Compound  Space group  Functional  Formation energy per atom [eV atom⁻¹]
MgSn3N4  Pm-3m, No. 221  vdW-DF-cx  -0.13
La4Si2O  I4/mmm, No. 139  r²SCAN  -1.34